Simulation summary

| formula | symmetry | system | method | remark | result |
|---|---|---|---|---|---|
| cubic Ni | Fm-3m, no. 225 | substitutional zinc atom (Zn_Ni), 1 of 27 replaced | r²SCAN | - | electronic DOS in a window of about ±0.4 eV centered on the Fermi energy 1.149 states/eV per atom; electron spin polarization in an energy window around EF -71.39 %; largest atomic spin magnetic moment 0.770 μ_B |
| L12 ZrIr₃ | Pm-3m, no. 221 | (111) surface, 9.2 Å thick layer | BLYP | - | vacuum work function 4.07 eV |
| rhombohedral BiSbTe₃ | R-3m, no. 166 | freestanding sheet, 1 monolayer | PBE+D3(BJ) | - | reciprocal of the direction-averaged inverse hole effective mass 0.358 m_0 |
| rhombohedral Sn₄S₆TeSe | R3m, no. 160 | - | PET-OMAD-S+D3(BJ) (machine-learned potential) | - | average volume per atom 23.1 Å³ per atom |
| ZrGeO4 | I-4m2 | Sc substituting for Zr, 1 in 5 | HSEsol | - | calculated maximum gap around the Fermi energy 4.355 eV; calculated HOMO-LUMO energy gap ΔEHL 0.000 eV; net spin magnetic moment per cell 1 μ_B; largest atomic spin magnetic moment 0.163 μ_B |
| tetragonal Zr₂Al | I4/mcm, no. 140 | - | PET-MAD-S 1.6 (machine-learned potential) | - | formation energy per atom -0.37 eV per atom |
| cubic Al₄P₃N | P-43m, no. 215 | selenium incorporated on the phosphorus sublattice (Se_P), 1 of 12 replaced | HSE06 | doubtful | net spin magnetic moment per cell 0.000 μ_B; largest atomic spin magnetic moment 0.000 μ_B |
| monoclinic W₂Se₃Te | C2/m, no. 12 | freestanding sheet, 1 monolayer | PBE+D3(BJ) | doubtful | electron affinity (EA) 3.68 eV |
| orthorhombic Ti₃CN₂ | Immm, no. 71 | (001) surface, 13.5 Å thick layer | PBE | - | vacuum work function 2.91 eV |
| rock-salt SrS | Fm-3m | (001) surface, 8.9 Å film | r²SCAN | doubtful: it includes the strain energy of another functional's geometry | surface energy σ 0.43 J/m^2 |
| HfZrTi2N2 | Cmmm | - | PBEsol | without LO-TO splitting | highest Γ-point phonon frequency 606 cm^-1 |
| hexagonal SrAlGe | P-6m2, no. 187 | (11-20) surface, 8.6 Å thick layer | PBEsol | - | surface energy σ 0.93 J/m^2 |